When PtCoSi2 (Pmc21) (+2.25% (001) biaxial strain) is calculated with DFT (PBEsol), the mean atomic volume is 13.5 A^3/atom.
When Al7GaN8 (Cm) is calculated with DFT (PBEsol), the mean atomic volume is 10.6 A^3/atom.
When Pd2PtCo3O6 (C2/m) (at 2.5 GPa) is calculated with DFT (PBE), the mean atomic volume is 10.4 A^3/atom.
When Ga4As3N (P-43m) is calculated with GFN1-xTB (tight binding), the mean atomic volume is 20.9 A^3/atom.